DFT results

* monoclinic ZrO2 (space group P21/c), Mg on Zr's site next to a vacancy of O, charge +1, spin 1/2, on the O site with 3 Zr at a mean 2.09 Å, about C1 symmetry, nucleus: Mg with 6 O at 2.06 to 2.19 Å, part of the defect, 2.19 Å from the atom with the most spin: HSE06 (remark: this charge is never the stable one; the isotropic part lacks core polarization) ²⁵Mg HFC principal component A_ii (smallest in magnitude) 1.74 MHz, ²⁵Mg principal hyperfine coupling constant of intermediate magnitude 2.73 MHz, largest-magnitude principal value of the ²⁵Mg hyperfine tensor 2.79 MHz